Calculated properties

| crystal | system | theory | remark | nuclear quadrupole coupling constant C_Q of ¹⁷O [MHz] | η_Q |
|---|---|---|---|---|---|
| reduced-density amorphous InGaZnO4 (ρ = 5.53 g cm⁻³) | O atom (bonded to 1 In, 1 Ga and 1 Zn; 3.74 Å from the defect) at interstitial H (charge +1; as a hydroxyl; nearest metals Zn at 2.4 Å, Ga at 2.5 Å, Ga at 2.5 Å, In at 2.6 Å and In at 3.0 Å) | DFT-r2SCAN | such values missed their lab check; a learned potential made the glass | 5.79 | 0.22 |